| Crystal | Space group | System | Method | Remark | Result |
|---|---|---|---|---|---|
| monoclinic HfO2 | - | Cu_Hf, 1 in every 8 substituted | PBE | - | total spin moment ms of the cell 1 Bohr magnetons; highest spin moment of any atom 0.370 Bohr magnetons |
| AlLiO2(001) slab | P4_12_12 | t_film = 14.1 Å | revTPSS | - | ionisation energy 6.32 eV |
| ordered IrIn1.25Ga0.75 | P-43m | neutral Ga_In (site 3 of 3), 48 atoms per supercell | PBEsol | - | density of states N(E) averaged over approximately EF ± 0.4 eV 0.475 states/eV per atom |
| CoFeNi(100) slab | I4mm | t_film = 3.7 Å | PBEsol | - | surface formation energy 2.74 J/m² |
| Al2As4In3P(11-20) slab | R3m | t_film = 4.2 Å | SCAN | - | electron affinity 3.59 eV |
| LiTi2O4 | Imm2 | N substituting for O (site 3 of 4), 1 in 20 | r2SCAN | doubtful: the average over energy may be far from the value at the Fermi level itself, and can even change the other way | density of states N(E) averaged over approximately EF ± 0.4 eV 0.215 states/eV per atom |
| ordered W0.5Mo0.5N(100) slab | Pnnm | t_film = 4.9 Å | LDA | - | density of states N(E) averaged over approximately EF ± 0.2 eV 0.451 states/eV per atom |
| SnSi2Ge3 | Imm2 | (010) surface, 18.0 Å film, hydrogen-capped | PBEsol | - | ionisation energy 4.08 eV |